Calculated properties

compound & space group & method & density of states within about 0.4 eV of the Fermi level [states/eV per atom] & energy of mixing from Ti2MoPt and Ta2MoPt in the P4/mmm structure [meV/atom] \\
\hline
TaTiMoPt & I4/mmm & r²SCAN & 0.666 & -23.64 \\